Computed values

HSE06 run on La₂AsTe (R-3m) (remark: doubtful: it includes the strain energy of another functional's geometry) finished: formation energy = -1.89 eV atom⁻¹
SOGGA run on SnTiHf₂S₈ (P2/m) finished: computed VBM–CBM gap = 0.26 eV
mBEEF run on CuZrF6 (C2/m), (001) surface, 12.4 Å film finished: E_vac − E_CBM = 7.37 eV
r2SCAN run on AlRu₃Ti₂ (P4/mmm), (1 0 1) surface, 8.6 Å film finished: vacuum work function = 3.56 eV